Computed values

| compound | symmetry | case | theory | remark | result |
|---|---|---|---|---|---|
| CsCl-type LuPd | Pm-3m | r2SCAN structure | HSE06 hybrid DFT | - | Sharvin conductance per unit area through the (001) plane 0.797 ×10¹⁵ S/m²; Sharvin conductance per unit area through the (110) plane 0.901 ×10¹⁵ S/m²; Sharvin conductance per unit area through the (111) plane 0.942 ×10¹⁵ S/m² |
| H-terminated Si(100)-(2×1) (one H per dimer atom) | - | C atom (in C2H5O; bonded to 3 H and C) of reacted MeCHO (turned into C2H5O (with H from the slab, on Si)), coverage = 0.85/nm2 | r2SCAN+rVV10 | other products may be lower | bond length d(C-H) 1.09 Å; C-C bond distance 1.51 Å; height relative to the topmost heavy atom of the surface before adsorption 3.3 Å |
| amorphous phase of In-Ga-Zn-O with 3:1:2 cation stoichiometry | - | O atom (bonded to 2 In and 1 Zn at 2.02 to 2.18 Å), quenched sample no. 4, free of defects | r2SCAN meta-GGA | such values missed their lab check; a learned potential made the glass | ¹⁷O quadrupole coupling constant (C_Q) 4.85 MHz; electric-field-gradient (EFG) asymmetry η 0.22 |
| gas-phase dissociative ionization e⁻ + TaMe4 → TaMe3 + CH3⁺ + 2 e⁻ | - | - | CCSD(T)//ωB97X-D3(BJ) | not checked against measurements; a structure keeps a stray imaginary mode; a ground state's spin is unsure | thermodynamic threshold energy at 0 K 12.80 eV |
| gas-phase dissociation Hf(MeCp)2Me → Hf(MeCp)2 + CH3 | - | - | r2SCAN-D4//ωB97X-D3(BJ) | not checked against measurements; a ground state's spin is unsure | bond dissociation energy D_0 3.06 eV |
| TiN (titanium(III) nitride) | No. 225 | unsupported 1.83-nm-thick nanosheet with (111) faces, made, 15 atomic planes, top and bottom surfaces terminated by titanium | RPBE on rescaled r2SCAN geometries | - | maximum magnetic moment per atomic site 0.44 μ_B; min. on-site moment μ_min (negative if antiparallel to μ_max) -0.08 μ_B; summed site magnetic moments Σm_i per 15-atom cell 0.72 μ_B |
| amorphous phase of In-Ga-Zn-O with 2:1:1 cation stoichiometry | - | In atom (bonded to 6 O; 2.92 Å from the defect) at interstitial H (charge -1; as a hydroxyl; nearest metals In at 2.5 Å, In at 2.7 Å, Zn at 2.8 Å, Zn at 2.8 Å and In at 2.9 Å) | r2SCAN meta-GGA | such values missed their lab check, which had only other elements; a learned potential made the glass; the structure isn't a minimum in HSE06; metals trap two of the electrons, and in HSE06 such forms are almost never as stable as charge +1; includes a lasting rearrangement of the glass; the sign means little, as η is near 1 | ¹¹⁵In NQCC (C_Q) 91 MHz; electric-field-gradient (EFG) asymmetry η 0.93 |
| GaN (gallium mononitride) | - | point defect Ir_Ga, net magnetization 1 μB (q = +1), 2 μB (q = 0) | HISS | such values missed their lab check | emission FWHM at 0 K for electron capture in charge state +1 0.44 eV |
| TiSi2 (titanium disilicide) | No. 70 | O bound to the Ti vacancy, nearest neighbors of O: 2 Si | PBEsol on rescaled r2SCAN geometries | not checked against measurements | interstitial O–vacancy binding energy without zero-point correction (positive = attractive) 1.50 eV; energy released when the vacancy captures an interstitial O atom (positive if exothermic, with r²SCAN zero-point correction) 1.51 eV |
| a-Al2O3 with a surface OH coverage of 7.2 per nm² | - | reaction C11H19O2* + H* → Hthd at a full inhibitor layer of 2,2,6,6-tetramethyl-3,5-heptanedione (enol) (bound by Hthd + OH* → C11H19O2* + H2O; 1.8 per nm²), simulation cell cross-section 1.11 nm² | transition-state theory on HSE06-D3(BJ)//r2SCAN+rVV10 | r2SCAN+rVV10 missed its lab check on layers' densities and losses; crowded by its periodic images; one patch of a glass that a learned potential made; the slab has a lower form | activation energy of the forward reaction from the local Arrhenius slope at 250 °C 1.42 eV; base-10 logarithm of the forward rate constant in s⁻¹ at 250 °C -0.6; log10 of the backward rate constant (s⁻¹) at 250 °C 12.4 |
| Pt(111)/Pca2_1-Hf0.5Zr0.5O2(111)/Pt(111) junction in short circuit | - | 6 cation planes thick, ordered alloy, fcc Pt strained to fit the film, abrupt single-domain model, polarization counted from cubic fluorite, polarized from bottom to top, with one O vacancy in the outermost layer at the top interface, one per 45 Å², neutral cell, planes counted from the interface that the polarization points away from | r2SCAN+rVV10 | not checked against measurements; an electrode reconstructed | average Bader charge of the cations in cation plane 1 2.62 e; average Bader charge of the cations in cation plane 2 2.67 e; average Bader charge of the cations in cation plane 3 2.67 e; average Bader charge of the cations in cation plane 4 2.67 e; average Bader charge of the cations in cation plane 5 2.67 e; average Bader charge of the cations in cation plane 6 2.53 e |
| reaction SiOCl(g) → SiCl(g) + O(g) | - | - | ωB97M-V//ωB97X-D3(BJ) | not checked against measurements | bond dissociation energy D_0 5.55 eV |
| 4H-SiC | P63mc | interstitial W, 4H polytype, charge +1, spin 1/2, about C3v symmetry, nucleus: Si with 4 C at 1.77 to 2.05 Å and 1 W at 2.21 Å, 2.21 Å from the atom with the most spin, mean of 3 alike | HSE06 hybrid DFT | the isotropic part lacks core polarization | smallest-magnitude principal value of the ²⁹Si hyperfine tensor 9.86 MHz; intermediate-magnitude principal value of the ²⁹Si hyperfine tensor 14.1 MHz; silicon-29 hyperfine interaction along the principal axis of strongest coupling 15.1 MHz |
| amorphous phase of In-Ga-Zn-O with 1:2:1 cation stoichiometry | - | Ga atom (bonded to 4 O; 3.68 Å from the defect) at interstitial H (charge +1; as a hydroxyl; nearest metals Zn at 2.4 Å, Zn at 2.5 Å, Zn at 2.7 Å, Ga at 3.1 Å and Ga at 3.1 Å) | r2SCAN meta-GGA | not checked against measurements; a learned potential made the glass; without the cell's charged background, about 0.2 eV higher per unit of positive charge; with the core hole its sign may differ | initial-state Ga 1s core-level shift (CLS) from the mean Ga binding energy in the defect-free film 0.12 eV; Ga 1s binding energy shift in the initial-state approximation, relative to the same atom without the defect 0.02 eV |
| a 5-layer stack of WSe2 in AbA BaB CbC BaB AbA stacking | - | sites lettered from the bottom, anions in capitals | HSE06 on r2SCAN+rVV10 geometries | not checked against measurements | Ev(Γ) vs. top-surface vacuum level -5.258 eV; wavefunction weight on layer 1 from the bottom at the valence band edge Ev 6 %; wavefunction weight on layer 2 from the bottom at the valence band edge Ev 27 %; wavefunction weight on layer 3 from the bottom at the valence band edge Ev 34 %; wavefunction weight on layer 4 from the bottom at the valence band edge Ev 27 %; wavefunction weight on layer 5 from the bottom at the valence band edge Ev 6 % |
| amorphous silicon oxycarbide with 9% C and no H (modelled as Si42C10O64) | - | one N2 molecule, at one cell's bottleneck, in a ring of 12 Si, 1 C and 11 O atoms, centred 2.82 Å from the nearest atom of the undisturbed glass, closest contact N to O 2.90 Å | r2SCAN on r2SCAN+rVV10 geometries | not checked against measurements; the glass is a bond-switching model; for the intact gas, which may also react with the glass; the top is approximate, as no saddle converged | permeation barrier (highest point on the lowest-barrier path through the glass, relative to the free gas) 0.09 eV; activation energy for diffusion, from the most stable site to the top of the easiest path through the glass 0.16 eV |
| (101) surface of α-cristobalite SiO2 with a single-silanol density of 4.9 nm⁻² | - | Ga atom (in C2H6GaO; bonded to O and C, and to 2 O of the surface) of the adsorbed product of the step O-GaEt2* + H2O → O-GaEt(OH)* + C2H6 (earlier: GaEt3 binds at O-H and loses Et as C2H6), coverage = 0.61/nm2 | r2SCAN ΔSCF on r2SCAN+rVV10 geometries | not checked against measurements; the product may have lower forms | core-level Ga 2p3/2 binding-energy shift (relative to Ga bonded to 3 C in gaseous GaEt3) 0.75 eV; initial-state part of the Ga 2p3/2 shift (relative to Ga bonded to 3 C in gaseous GaEt3) 0.77 eV; final-state (screening) part of the Ga 2p3/2 shift (relative to Ga bonded to 3 C in gaseous GaEt3) -0.02 eV |
| beta-trisilicon tetranitride | No. 176 | point defect Ta_Si, charge 0, spin 1/2, about Cs symmetry, nucleus: N with 2 Si at 1.69 to 1.71 Å and 1 Ta at 1.94 Å, 1.94 Å from the atom with the most spin, mean of 2 alike | DD-PBE0 on HSE06 geometries | - | ¹⁴N isotropic hyperfine coupling constant -1.73 MHz; dipolar hyperfine coupling T of ¹⁴N (A∥ = A_iso + 2T) 1.13 MHz; ¹⁴N NQCC 1.12 MHz; spin density integrated over the atom's Voronoi cell 0.039 electrons |
| CrB-type ZrAl | No. 63 | - | HSE06 hybrid DFT | not checked against measurements | Sharvin conductance per unit area through the (111) plane 0.694 ×10¹⁵ S/m²; direction-averaged specific Sharvin conductance 0.566 ×10¹⁵ S/m² |
| reaction MoH((CH3)3CN)2Cl* + H* → Mo((CH3)3CN)2Cl* + H2* on Mo(110) | - | - | harmonic transition-state theory on r2SCAN+rVV10//rev-vdW-DF2 | the same calculation in rev-vdW-DF2 missed its lab check on barriers; probably too high; only an estimate, as no saddle converged; further bonds break past the saddle | log₁₀(k_−1/s⁻¹), reverse step, per site with θ = 1 for each reacting adsorbate, T = 300 °C 13.1 |
| clean InAs(110) surface | - | reaction Ga(CH3)3(g) → Ga(CH3)2* + CH3* (dissociative adsorption; Ga(CH3)2 goes to the As atom and CH3 to the In atom) at two bonded surface atoms (bare In and bare As), periodic surface cell, 1.57 nm² | RPBE//r2SCAN+rVV10 | r2SCAN+rVV10 missed its lab check on barriers | Ea (relative to the adsorbed state) 0.34 eV; apparent activation energy (TS relative to the separated reactants) 0.47 eV; reverse barrier height Eb,rev 0.39 eV; overall reaction barrier, maximum energy rise from any state to a subsequent state 0.47 eV |
| amorphous ternary oxide containing indium and zinc in a mole ratio of 1 to 1 | - | O atom (bonded to 2 In and 2 Zn; 3.33 Å from the defect) at an O vacancy (charge 0; the missing O was bonded to 1 In and 3 Zn; nearest metals In at 1.7 Å, Zn at 1.7 Å, Zn at 1.7 Å, Zn at 2.6 Å and Zn at 3.3 Å) | r2SCAN meta-GGA | such values missed their lab check; a learned potential made the glass | ¹⁷O quadrupole coupling constant (C_Q) 1.52 MHz; electric-field-gradient (EFG) asymmetry η 0.29 |
| amorphous phase of In-Ga-Zn-O with 1:3:2 cation stoichiometry | - | H atom (of a hydroxyl; nearest O at 0.991 and 1.78 Å; its O has Ga at 2.05 Å (which has 5 O), In at 2.28 Å (5 O), In at 2.34 Å (6 O)) at interstitial H (charge +1; as a hydroxyl; nearest metals Ga at 2.4 Å, Zn at 2.6 Å, In at 2.6 Å, Ga at 2.7 Å and Zn at 2.9 Å) | LAK on r2SCAN geometries | such values missed their lab check, which had only other elements; a learned potential made the glass | ²H quadrupolar coupling constant (C_Q) 0.215 MHz; electric-field-gradient (EFG) asymmetry η 0.10 |
| electron-induced cleavage of a free ZrCl(NH2)2 molecule into neutral ZrCl(NH2), the NH2⁺ fragment ion and 2 outgoing electrons | - | - | PBE0-D3(BJ)//ωB97X-D3(BJ) | not checked against measurements; a ground state's spin is unsure | thermodynamic threshold energy at 0 K 15.55 eV |